Simulation summary

We ran r2SCAN+D4 on CeHg₃Se₂F₆ in P321, No. 150 and found that its magnetic moment per atom is 0.00 μ_B/atom.

When NbSbS2 in P63/mmc is calculated with r2SCAN+rVV10, the magnetic moment per atom is 0.00 μ_B/atom.

When KN3 in P4/mmm is calculated with r2SCAN, the magnetic moment per atom is 0.00 μ_B/atom.

We ran r2SCAN on OsB in P63/mmc and found that its magnetic moment per atom is 0.00 μ_B/atom.

When CaOs₂As₂ in I4/mmm, No. 139 is calculated with r2SCAN, the magnetic moment per atom is 0.00 μ_B/atom.

When MoRe2Se4 in P-1 is calculated with r2SCAN+rVV10, the magnetic moment per atom is 0.00 μ_B/atom.

We ran r2SCAN+rVV10 on NaGeP in R3m and found that its magnetic moment per atom is 0.00 μ_B/atom.

When Lu₂RuZn in P4/mmm, No. 123 is calculated with r2SCAN, the magnetic moment per atom is 0.00 μ_B/atom.

We ran r2SCAN+rVV10 on Ba₂AsCl in R3̄m, No. 166 and found that its magnetic moment per atom is 0.00 μ_B/atom.

When CdAl₂SnP₄ in I4̄2m, No. 121 is calculated with r2SCAN, the magnetic moment per atom is 0.00 μ_B/atom.

We ran r2SCAN on Ra₄AuHg₂Tl in R3̄m, No. 166 and found that its magnetic moment per atom is 0.00 μ_B/atom.

We ran r2SCAN on LaYTc4Si4 in P4/mmm (remark: the magnetic order is undecided) and found that its magnetic moment per atom is 0.00 μ_B/atom.

When Ca3Co4Si4 in I-43m is calculated with r2SCAN, the magnetic moment per atom is 0.00 μ_B/atom.

We ran r2SCAN on Pd5SbAs in P4/mmm and found that its magnetic moment per atom is 0.00 μ_B/atom.

When CsAgTa2O6 in R3m is calculated with r2SCAN, the magnetic moment per atom is 0.00 μ_B/atom.

When ThMn₂Ge₂ in I4/mmm, No. 139 is calculated with r2SCAN, the magnetic moment per atom is 0.00 μ_B/atom.